Ti4Cu2N (Fd-3m) | DFT (r2SCAN) | average QTAIM atomic volume of Ti: 11.2 Å³ | average QTAIM atomic volume of Cu: 18.1 Å³ | average QTAIM atomic volume of N: 11.8 Å³
La6IrP2Se3 (C2/m) | r²SCAN+rVV10 | La 5d orbital occupancy per atom: 2.0 | occupied La 5d band center relative to the Fermi level: -2.99 eV | La 4f orbital occupancy per atom: 0.2 | occupied La 4f band center relative to the Fermi level: -2.45 eV | Ir 5d orbital occupancy per atom: 8.1 | occupied Ir 5d band center relative to the Fermi level: -2.65 eV